First-principles data

We ran transition-state theory on r2SCAN+rVV10 on the reaction SiMe3(OMe) → C4H11OSi* + H* (by C-H scission; SiMe3(OMe) = methoxytrimethylsilane) on W(110) (clean surface) (1.13 nm² slab cell, gas phase at 10 Pa) (remark: this method missed its lab check on sticking probabilities; assumes that the H is carried off) and found that its log10(r_net / s⁻¹) per site at 150 °C, competing reactions neglected is 4.4, its log10(r_net / s⁻¹) per site at 250 °C, competing reactions neglected is 4.3, its log10(r_net / s⁻¹) per site at 350 °C, competing reactions neglected is 4.2 and its log10(r_net / s⁻¹) per site at 450 °C, competing reactions neglected is 3.8.
We ran GGA-PBEsol on the bcc W(110) / C54 TiSi2(001) junction (order: bottom to top, matched surface cells: 11:4, maximum strain: 1.7%, rotation of close-packed rows from the preceding crystal's: 12°, axis convention: a < b < c) (remark: the same calculation in r2SCAN missed its lab check; an idealized interface) and found that its work of adhesion between lower tungsten and upper TiSi₂ is 4.50 J/m2.
We ran HSE06 ΔSCF on a Si atom (bonded to 3 Si at 2.37 to 2.40 Å and 1 Ge at 2.39 Å; 2.5 Å into the Si0.75Ge0.25 from the interface) in a stack of SiO2 on Si0.75Ge0.25(110) strained to Si (remark: atoms' shifts narrowly missed their lab check; one small model of the interface; the frozen core made Si's shifts 12% too large in test molecules) and found that its Si 2p XPS peak shift toward higher binding energy from the average position inside the Si₀.₇₅Ge₀.₂₅ is 0.14 eV.
When RuO4 adsorbed on a full inhibitor layer of methanesulfonic acid (bound by MeSO3H + OH* → CH3SO3* + H2O; 0.7 per nm²) on amorphous SiO₂ with a methylated surface, used as a model of SiOCH, having 2.8 Si-CH₃ and 1.4 OH per square nanometer (1.45 nm² supercell) is calculated with transition-state theory on rev-vdW-DF2//r2SCAN+rVV10 (remark: not checked against measurements; one patch of a glass that a learned potential made; the slab may have a lower form; with estimated vibrations), the kB T² d ln k_des/dT for molecular desorption at 250 °C is 0.29 eV, the common logarithm of k_des in s⁻¹ for the molecularly adsorbed species leaving intact at 150 °C is 11.9, the common logarithm of k_des in s⁻¹ for the molecularly adsorbed species leaving intact at 250 °C is 12.6 and the common logarithm of k_des in s⁻¹ for the molecularly adsorbed species leaving intact at 350 °C is 13.0.
When an isolated pair of neutral N and Ba atoms (lowest electronic state found, classical scattering by the repulsive part of the potential, by centre-of-mass energy) is calculated with scalar-relativistic MP2 (remark: not checked against measurements; less sure, as one determinant describes the pair poorly), the momentum transfer cross-section σmt at a collision energy of 3000 eV is 0.393 Å².
We ran DD-r2SCAN on interstitial Si in zinc-blende SiGe (F-43m) (an ordered alloy, net spin 0 μB at charge +2 and 1 μB at charge +1) (remark: it has rearranged away from the named sites; one charge is never the lowest (negative U); one vibration describes it poorly; such values missed their lab check) and found that its Huang–Rhys factor on the q = +2 potential energy surface, starting from the q = +1 structure is 43, its effective phonon frequency ħΩ for charge state +2 in the +2/+1 configuration coordinate diagram is 21 meV, its Huang–Rhys factor on the q = +1 potential energy surface, starting from the q = +2 structure is 2.5 and its effective phonon frequency ħΩ for charge state +1 in the +2/+1 configuration coordinate diagram is 11 meV.
We ran r²SCAN on wz-GaN with a cation-site In concentration of 33.3% ((0001) film, εxx = εyy = 0%, single SQS cell (Ga₃₂In₁₆N₄₈)) (remark: not checked against measurements) and found that its cell parameter a is 3.304 Å and its c-axis lattice constant is 5.361 Å.
When randomly located oxygen interstitial defects (O_i) in hexagonal Ru (P6₃/mmc) (defect-to-lattice-site ratio 6.2:100) is calculated with r2SCAN on PBEsol geometries, the approximate Ru share of the projected DOS at the Fermi level is 99 % and the approximate O share of the projected DOS at the Fermi level is 1 %.
When the gas-phase reaction RuCl3 + SiH4 → RuHCl2 + SiH3Cl is calculated with transition-state theory on PBE0-D3(BJ) (remark: not checked against measurements; the reactants first form a complex; oxidative addition wasn't searched), the lg(k′/s⁻¹) at 200 °C and 100 Pa coreactant partial pressure, pseudo-first-order is 5.5, the lg(k′/s⁻¹) at 300 °C and 100 Pa coreactant partial pressure, pseudo-first-order is 5.1 and the lg(k′/s⁻¹) at 400 °C and 100 Pa coreactant partial pressure, pseudo-first-order is 4.7.
When the reaction Si-H* + RuO4 → Si-(RuO4·H)* on β-Si₃N₄(0001) with 6.0 Si-H/nm² and 6.0 NH/nm² (1.50 nm² slab cell, gas phase at 10 Pa) is calculated with transition-state theory on HSE06-D3(BJ)//r2SCAN+rVV10 (remark: r2SCAN+rVV10 missed its lab check on sticking probabilities; an electron probably moves on adsorption), the Arrhenius activation energy of the surface reaction starting from the adsorbed state at 250 °C is 0.22 eV and the log10 of the rate constant from the adsorbed state in s⁻¹ at 250 °C is 10.1.
When the nearest metal to an H on metal at an O vacancy holding one H (charge +1) in low-density a-InGaZnO₄ model with ρ = 5.53 g·cm⁻³ is calculated with r2SCAN ΔSCF (remark: not checked against measurements; a learned potential made the glass; without the cell's charged background, about 0.2 eV higher per unit of positive charge; some sites include a lasting rearrangement of the glass), the lowest Zn 2p binding energy shift among 4 Zn sites with respect to the Zn average in the defect-free film is 0.43 eV and the XPS binding-energy shift of Zn 2p from the zinc average in the defect-free film (highest value among 4 sites where the probed atom is Zn) is 0.82 eV.
When a stack of MoSe2, WSe2 and WSe2 (bottom to top) in AbA CaC BcB stacking (stacking listed bottom to top, anions in uppercase, layers strained to a common in-plane lattice constant) is calculated with HSE06 on r2SCAN+rVV10 geometries (remark: not checked against measurements), the proportion of the conduction-band-edge state localised in layer 2 from the bottom is 0.00 % and the proportion of the conduction-band-edge state localised in layer 3 from the bottom is 0.00 %.
We ran HSE on interstitial C in wurtzite AlN (P6₃mc) (N↑ − N↓ equivalent to 0 μB at q = +4 and 1 μB at q = +3) (remark: one charge is never the lowest (negative U); the same atoms are lower as another defect; an unsure charge correction) and found that its generalised configuration coordinate offset ΔQ between the +4 and +3 charge states is 1.55 amu^½ Å and its largest shift in atomic position between the relaxed +4 and +3 charge states is 0.21 Å.
When polar orthorhombic ZrO₂ (space group Pca2_1) with 12.5% of the cations replaced by La and 6.25% of the anions replaced by F (stress-free, single Zr₂₈La₄O₆₀F₄ special quasirandom structure, lowest-barrier path found without constraints for polarization reversal in 32 formula units) is calculated with r2SCAN+rVV10 (remark: not checked against measurements), the barrier height for polarization switching is 39.6 meV per formula unit.
When gaseous MoMe(CO)2⁺ (triplet, cation of: dicarbonyl(methyl)molybdenum) is calculated with r2SCAN-D4//ωB97X-D3(BJ), the Eel(quintet) − Eel(triplet) is 0.54 eV.
We ran ωB97M(2)//PBE0-D3(BJ) on the gas-phase reaction Al(EtCp) → Al(CH3) + cyclo[C(CH2)CHCHCHCH] (remark: the same calculation in ωB97M-V missed its lab check on main-group barriers) and found that its ΔH‡ at 298 K for one step is 277.3 kJ mol⁻¹.